formula, space group, system, theory, result
KNa2TlBrCl3, Pm, -3% biaxial strain in the (001) plane, DFT (r2SCAN), volume 27.1 Å³/atom
beta-AlPt, -, -, DFT (PBEsol), volume 14.3 Å³/atom
orthorhombic Ru2V, Immm, +1.6% biaxial strain in the (100) plane, OFR2, "density of states within about 0.2 eV of the Fermi level 1.355 states/eV per atom; mean Fermi velocity 3.223 10⁵ m/s; energy relative to the unstrained cell 9.479 meV/atom; mean in-plane stress, positive in tension 7.487 GPa"
GaAlN2, P4/nmm, at 2 GPa, DFT (PBEsol), volume 8.8 Å³/atom